{"compound": "bare Si(100) in the p(2×2) buckled-dimer reconstruction", "system": "surface Si atom (bonded to 3 Si, and to O of the adsorbate; 0.5 Å below the adsorbate-free surface's top heavy atom) beside intact adsorbed W(CO)6, coverage 0.85 × 10¹⁴ cm⁻²", "method": "PBEsol ΔSCF on r²SCAN+rVV10 geometries", "remark": "its lab check passed, but had no case like this; at best metastable, as a reacted form is lower", "core-level Si 2p3/2 binding energy (from the vacuum level of the adsorbate-free surface, calibrated to one measured line) [eV]": 104.92, "core-level Si 2p3/2 binding-energy shift (relative to the substrate's own line) [eV]": 0.58}